Computed values

GGA-PBEsol run on PtNi (space group R-3m), (11-20) biaxial strain, ε = +0.5% finished: lowest optical phonon at the zone centre (negative if imaginary) = 131.3 cm⁻¹
rVV10 run on CdGa₂HfO₆ (space group P-3m1) finished: lowest optical phonon at the zone centre (negative if imaginary) = 65.68 cm⁻¹
HSE06 run on Mn₃Al (space group Fm-3m) (remark: not the ground state; doubtful) finished: lowest optical phonon at the zone centre (negative if imaginary) = 161.9 cm⁻¹
r²SCAN run on Fe4HfSi3 (space group P4/mmm), -3% biaxial strain in the (001) plane, other dimensions held finished: lowest optical phonon at the zone centre (negative if imaginary) = 197.5 cm⁻¹
r²SCAN run on scheelite-type calcium molybdate (space group I4₁/a), +2% strain along [001], no Poisson relaxation finished: lowest optical phonon at the zone centre (negative if imaginary) = 109.0 cm⁻¹, mean electronic relative permittivity = 3.687, long-wavelength refractive index (mean over directions) = 1.920, birefringence (extraordinary less ordinary index) = 0.003 [observed: unstrained CaMoO4 (powellite, I41/a): refractive index = 1.97 (at 589 nm, anisotropic crystal), size of the birefringence = 0.011 (at 589 nm)]
r²SCAN run on SrAg₂PbCl₆ (space group R-3), +1.5% strain along [1-100], no Poisson relaxation finished: lowest optical phonon at the zone centre (negative if imaginary) = 36.90 cm⁻¹
MACE-MPA-0 (machine-learned potential) run on Zr₄CN₃ (space group P2/m) finished: lowest optical phonon at the zone centre (negative if imaginary) = 163.4 cm⁻¹
N12 run on Cu₂ZnGeS₃Te (space group Cm) finished: lowest optical phonon at the zone centre (negative if imaginary) = 72.69 cm⁻¹
optB88-vdW run on Cd2Ag3 (space group Immm) finished: lowest optical phonon at the zone centre (negative if imaginary) = 55.98 cm⁻¹
PET-OMAD-S (machine-learned potential) run on WZrGe₂ (space group P-6m2) (remark: doubtful: it relaxed to a cell whose proportions differ from the given one's by over 8%) finished: lowest optical phonon at the zone centre (negative if imaginary) = 142.1 cm⁻¹
r²SCAN run on Sr₂ScTaO₆ (space group P4/mmm) finished: lowest optical phonon at the zone centre (negative if imaginary) = -136.0 cm⁻¹
PET-OMat-S (machine-learned potential) run on ScGe₂TaO₈ (space group I-4m2) finished: lowest optical phonon at the zone centre (negative if imaginary) = 116.8 cm⁻¹, mean lattice thermal conductivity at 300 K = 7.481 W/(m K), lattice thermal conductivity across the c axis at 300 K = 6.706 W/(m K), lattice thermal conductivity along the c axis at 300 K = 9.030 W/(m K), mean lattice thermal conductivity at 300 K with a single isotope of each element = 7.516 W/(m K)
r²SCAN run on ordered Ti₂Mo₀.₅W₀.₅C₂ (space group Pm), (001) biaxial strain, ε = -0.75% finished: lowest optical phonon at the zone centre (negative if imaginary) = 131.5 cm⁻¹
r²SCAN run on Na₃ClF₂ (space group P-3m1) finished: lowest optical phonon at the zone centre (negative if imaginary) = 111.9 cm⁻¹
PET-MAD-S 1.6 (machine-learned potential) run on Y₂Rh₃Zn (space group R-3m) finished: lowest optical phonon at the zone centre (negative if imaginary) = 73.90 cm⁻¹
r²SCAN run on Li₂YAlSeS₃ (space group Pm), using the Li₂YScSeS₃ cell parameters finished: lowest optical phonon at the zone centre (negative if imaginary) = 42.89 cm⁻¹, mean electronic relative permittivity = 5.605, long-wavelength refractive index (mean over directions) = 2.368
EAM (force field) run on cubic zirconium trialuminide, using the ZrPt₃ cell parameters finished: lowest optical phonon at the zone centre (negative if imaginary) = 119.6 cm⁻¹
HSE06 run on RuIrO₄ (space group Cmmm) finished: lowest optical phonon at the zone centre (negative if imaginary) = 210.9 cm⁻¹
GGA-PBEsol run on Sn3MnO (space group Pm-3m) finished: lowest optical phonon at the zone centre (negative if imaginary) = -55.42 cm⁻¹
r²SCAN run on ZnAl₆SnN₈ (space group P-42m) finished: lowest optical phonon at the zone centre (negative if imaginary) = 153.1 cm⁻¹, mean lattice thermal conductivity at 300 K = 61.05 W/(m K), lattice thermal conductivity across the c axis at 300 K = 64.79 W/(m K), lattice thermal conductivity along the c axis at 300 K = 53.56 W/(m K), mean lattice thermal conductivity at 300 K with a single isotope of each element = 66.15 W/(m K)
EAM (force field) run on L12 Ag₃Mg finished: lowest optical phonon at the zone centre (negative if imaginary) = 103.1 cm⁻¹
r²SCAN run on Ta₂VN₃ (space group P-62c) finished: lowest optical phonon at the zone centre (negative if imaginary) = 152.6 cm⁻¹
r²SCAN run on HfV2SiC4 (space group P3m1) finished: lowest optical phonon at the zone centre (negative if imaginary) = 75.40 cm⁻¹
PET-OMAD-S (machine-learned potential) run on ordered AlAs₀.₇₅Sb₀.₂₅ (space group P-4m2) finished: lowest optical phonon at the zone centre (negative if imaginary) = 63.15 cm⁻¹, mean lattice thermal conductivity at 300 K = 33.15 W/(m K), lattice thermal conductivity across the c axis at 300 K = 37.21 W/(m K), lattice thermal conductivity along the c axis at 300 K = 25.04 W/(m K), mean lattice thermal conductivity at 300 K with a single isotope of each element = 33.45 W/(m K)